* TiAl-ended antiperovskite-type Ti3AlC (001)–Ag (111) interface: r2SCAN+rVV10 work of separation 2.43 J/m², work of adhesion (at most twice the metal's surface energy) 2.43 J/m², contact angle 16.4 degrees, spacing 2.30 Å